Task: estimate the r2SCAN result for Br1 Cs1 F2 [C2/m, monoclinic].
Answer: mean atomic volume 31.1 Å^3/atom